DFT results

transition-state theory on rev-vdW-DF2//r2SCAN+rVV10 (no better than guessing on published processes) predicts that the initial uptake of (cyclopentadienyl)tris(dimethylamido)hafnium after the inhibitor butanoic acid (100 Pa; a full layer wherever it stays) on bare W(110) versus amorphous SiO2 with 4.1 OH per nm² (precursor at 10 Pa) (remark: this method missed its lab check on sticking probabilities; first steps on ideal surfaces, not a film's selectivity; one patch of a glass that a learned potential made; the slab has a lower form; this approach missed its lab check on selectivity; uptake on SiO2 is rough; uptake on W(110) is rough) has a log10[uptake rate on W(110) / uptake rate on SiO2] at 150 °C of 5.7, a log10[uptake rate on W(110) / uptake rate on SiO2] at 250 °C of 4.2 and a log10[uptake rate on W(110) / uptake rate on SiO2] at 350 °C of 3.2.